| crystal | case | functional | remark | quadrupole coupling C_Q of ¹⁷O [MHz] | field-gradient asymmetry η |
|---|---|---|---|---|---|
| amorphous InGaZnO4 of low density (4.75 g/cm³) | O atom (bonded to 2 In and 1 Ga; to 3 In and 1 Ga without the defect; 3.19 Å from the defect) at interstitial H (charge -1; as a hydroxyl; nearest metals Zn at 2.5 Å, In at 2.7 Å, In at 2.7 Å, Ga at 2.9 Å and Ga at 3.6 Å) | r2SCAN | such values missed their lab check; a learned potential made the glass; it may ionize in a larger cell; metals trap two of the electrons, and in HSE06 such forms are almost never as stable as charge +1; the sign means little, as η is near 1 | -4.68 | 0.97 |